The band of the O-H stretch of hydrogen-bonded OH bonded to Si (2 modes per cell) at the reacting site after the step O-H* + Si(nPr)(OMe)3 → O-Si(nPr)(OMe)2* + MeOH on amorphous SiO₂ surface with 4.1 OH groups per nm² (1.5 nm² cell) was studied in rev-vdW-DF2 (remark: one small patch, and a learned potential made the glass; the product may have lower forms), where its mean length of the stretching bonds equals 0.991 Å.
The band of the Ge-Cl stretch of Cl bonded to Ge (one mode per cell) at the reacting site before the step Cl* + H* → HCl(g) (at neighbouring atoms of two dimers in one row (Ge-Cl and Ge-H)) on otherwise clean Si(001)-2×1 (2.4 nm² cell) was studied in r2SCAN+rVV10, where its mean length of the stretching bonds equals 2.202 Å and its Cartesian force constant between the bond's two atoms (along the bond) equals 10.7 eV/Å².